NiSn2O5 in P-1; r2SCAN+U+rVV10; ΔEf: -1.71 eV/atom
monoclinic Zn2Sc2S5 in C2/m; r2SCAN+rVV10; ΔEf: -1.60 eV/atom
CuHfO3 in P-1; DFT (r2SCAN); ΔEf: -2.53 eV/atom
monoclinic CsLiMgH4 in P2_1/m; DFT (r2SCAN); ΔEf: -0.34 eV/atom
monoclinic AgSiTe2 in Pc; r2SCAN+rVV10; ΔEf: -0.08 eV/atom
cubic NiPd13Cu18 in Fm-3m; DFT (r2SCAN); ΔEf: -0.09 eV/atom
tetragonal LiPt2H7 in I4/mmm; DFT (r2SCAN); ΔEf: -0.16 eV/atom
orthorhombic Fe2Ge in Pbcm, without spin polarization; DFT (r2SCAN); ΔEf: 0.55 eV/atom
rhombohedral CoF4 in R-3m; r2SCAN+U; ΔEf: -1.67 eV/atom
tetragonal K3OsNb2O9 in P4/mmm; DFT (r2SCAN); ΔEf: -2.33 eV/atom
orthorhombic Sc2NbO5 in Cmcm; DFT (r2SCAN); ΔEf: -3.39 eV/atom
KZn2Po2 in P2/c; DFT (r2SCAN); ΔEf: -0.51 eV/atom
TiGaSn in Pmmm; DFT (r2SCAN); ΔEf: -0.23 eV/atom
InSnBSe5 in P-1; r2SCAN+rVV10; ΔEf: -0.29 eV/atom
tetragonal ordered AlAs0.5P0.5 in P-4m2; DFT (r2SCAN); ΔEf: -0.68 eV/atom
tetragonal MgCoGeH in P4/nmm, without spin polarization; DFT (r2SCAN); ΔEf: -0.03 eV/atom